According to WC, CsMnOsO6 in P312 has a density of states within about 0.4 eV of the Fermi energy of 0.330 states/eV per atom, an electron spin polarization in an energy window around E$_F$ of 4.48 % and a largest single-site spin moment (m$_{max}$) of 2.513 Bohr magnetons.
At the r2SCAN+rVV10 level, Pb$_3$FeNb$_2$O$_9$ in P$\bar{3}$m1 shows a density of states within about 0.4 eV of the Fermi energy of 0.169 states/eV per atom, an electron spin polarization in an energy window around E$_F$ of -84.76 % and a largest single-site spin moment (m$_{max}$) of 3.767 Bohr magnetons.
At the DFT (LDA) level, Nb$_3$SnS$_5$Se$_3$ in P3m1 shows a density of states within about 0.4 eV of the Fermi energy of 0.514 states/eV per atom.
At the BEEF-vdW level, Lu$_6$P$_2$SbAs$_3$ in Cm shows a density of states within about 0.4 eV of the Fermi energy of 0.142 states/eV per atom.
According to BEEF-vdW, Ag$_8$In$_3$ in C2/m has a density of states within about 0.4 eV of the Fermi energy of 0.280 states/eV per atom.
According to r2SCAN+D3(BJ), TaS$_2$ in Pa$\bar{3}$ has a density of states within about 0.4 eV of the Fermi energy of 0.816 states/eV per atom and an energy relative to the P$\bar{6}$m2 phase of 424.3 meV per atom.
According to AM05, Ta3Pb in I-42m has a density of states within about 0.4 eV of the Fermi energy of 0.596 states/eV per atom.
According to DFT (PBEsol), WTiSi$_2$C$_4$ in P3m1 (P3m1 order with 20% unlike pairs) (remark: doubtful: the average over energy may be far from the value at the Fermi level itself, and can even change the other way) has a density of states within about 0.4 eV of the Fermi energy of 0.275 states/eV per atom.